Crystal & Functional & Remark & Electron injection barrier [eV] & Hole injection barrier [eV] \\
\hline
aluminum(111) [Fm-3m]/Mg2PN3(100) [Cmc2_1] interface, coincidence cell 2 & r2SCAN+rVV10 with HSE06 band edges & this method failed a lab check: a barrier's change between two metals on one substrate & 1.99 & 3.16 \\
ruthenium(10-10) [P6_3/mmc]/lead titanate (100) [P4mm] interface & r2SCAN+rVV10 with HSE06 band edges & this method failed a lab check: a barrier's change between two metals on one substrate & 0.868 & 1.99 \\
Pmmn Cu3Sn(100) on P3121 Te(10-10) & r2SCAN+rVV10 with HSE06 band edges & this method failed a lab check: a barrier's change between two metals on one substrate & 0.281 & 0.130 \\
YNi2(111) [Fd-3m]/boron nitride (0001) [P6_3/mmc] interface & r2SCAN+rVV10 with HSE06 band edges & this method failed a lab check: a barrier's change between two metals on one substrate & 1.56 & 3.96 \\